Formula, Symmetry, Case, Method, Remark, Result
triclinic FeSb2Se4, P-1, "substitutional Br impurity at the Se site (Br_Se) (site 2 of 4), 1 out of 16", PBEsol+DMFT, "not the ground state; doubtful: the cells may differ in a second way, such as a distortion that only some of them made, so their differences needn't come from the stated change", highest long-lived on-site d-electron moment in the paramagnetic (PM) phase 3.093 μ_B; largest instantaneous d-electron local moment 3.187 μ_B
orthorhombic Ag3Sn, Imm2, "(1 0 0) surface, slab thickness = 9.4 Å", HSE06, -, work function Φ 4.3 eV